DFT results

| Crystal | Symmetry | Functional | Result |
|---|---|---|---|
| AuBa2Se | No. 63 | r2SCAN+rVV10 | single-crystal elastic constant C11 58.0 GPa; single-crystal elastic constant C12 20.0 GPa; single-crystal elastic constant C13 31.7 GPa; single-crystal elastic constant C22 46.9 GPa; single-crystal elastic constant C23 26.2 GPa; single-crystal elastic constant C33 57.3 GPa |
| MgNd2Ge2 | No. 127 | DFT-r2SCAN | single-crystal elastic constant C11 112 GPa; single-crystal elastic constant C12 42.4 GPa; single-crystal elastic constant C13 50.6 GPa; single-crystal elastic constant C33 128 GPa; single-crystal elastic constant C44 73.7 GPa; single-crystal elastic constant C66 62.0 GPa |
| C6H7CdI2NO | No. 2 | r2SCAN+rVV10 | single-crystal elastic constant C44 8.7 GPa; single-crystal elastic constant C55 2.9 GPa; single-crystal elastic constant C66 3.9 GPa; single-crystal elastic constant C14 -3.9 GPa; single-crystal elastic constant C15 1.4 GPa; single-crystal elastic constant C16 -0.5 GPa |
| Pt4Pd4Sb | No. 139 | DFT-r2SCAN | single-crystal elastic constant C11 300 GPa; single-crystal elastic constant C12 147 GPa; single-crystal elastic constant C13 192 GPa; single-crystal elastic constant C33 255 GPa; single-crystal elastic constant C44 71.5 GPa; single-crystal elastic constant C66 25.7 GPa |
| Zn5PdCa6 | No. 65 | DFT-r2SCAN | single-crystal elastic constant C11 73.4 GPa; single-crystal elastic constant C12 17.0 GPa; single-crystal elastic constant C13 28.8 GPa; single-crystal elastic constant C22 72.1 GPa; single-crystal elastic constant C23 29.5 GPa; single-crystal elastic constant C33 61.2 GPa |
| W2Li2O7 | No. 2 | DFT-r2SCAN | single-crystal elastic constant C11 140 GPa; single-crystal elastic constant C12 41.1 GPa; single-crystal elastic constant C13 32.7 GPa; single-crystal elastic constant C22 111 GPa; single-crystal elastic constant C23 52.3 GPa; single-crystal elastic constant C33 85.7 GPa |
| Tm6ReO12 | R-3 | DFT-r2SCAN | single-crystal elastic constant C11 245 GPa; single-crystal elastic constant C12 156 GPa; single-crystal elastic constant C13 106 GPa; single-crystal elastic constant C33 286 GPa; single-crystal elastic constant C44 76.1 GPa; single-crystal elastic constant C14 -22.6 GPa |
| CrTe3 | No. 14 | r2SCAN+rVV10 | single-crystal elastic constant C11 36.1 GPa; single-crystal elastic constant C12 14.0 GPa; single-crystal elastic constant C13 21.6 GPa; single-crystal elastic constant C22 63.7 GPa; single-crystal elastic constant C23 20.3 GPa; single-crystal elastic constant C33 69.9 GPa |
| Al2La3Ge4 | No. 12 | DFT-r2SCAN | single-crystal elastic constant C46 18.6 GPa |
| Ca2MgIr2Sn3 | Cm | DFT-r2SCAN | single-crystal elastic constant C44 65.4 GPa; single-crystal elastic constant C55 37.8 GPa; single-crystal elastic constant C66 33.0 GPa; single-crystal elastic constant C15 1.2 GPa; single-crystal elastic constant C25 1.9 GPa; single-crystal elastic constant C35 2.1 GPa |
| Al2Pd5Ba | No. 71 | DFT-r2SCAN | single-crystal elastic constant C44 30.5 GPa; single-crystal elastic constant C55 59.1 GPa; single-crystal elastic constant C66 36.7 GPa |
| Sn4Ni4Sr3 | No. 217 | DFT-r2SCAN | single-crystal elastic constant C11 110 GPa; single-crystal elastic constant C12 50.8 GPa; single-crystal elastic constant C44 40.8 GPa |